AlHSe (space group P-1, No. 2) was studied in r²SCAN+rVV10, where its calculated density equals 3.53 g cm⁻³, its energy above the convex hull of competing phases equals 8 meV per atom and its cohesive energy equals 3.50 eV/atom.
Within PBE, Na2CrSe2 (space group Cmcm, No. 63) is found to have a formation energy per atom of -0.74 eV/atom.